Simulation summary

optPBE-vdW run on CuAlSeS (Pm) finished: energy of mixing from CuAlSe2 and CuAlS2 in the P42/m structure = 1.274 meV/atom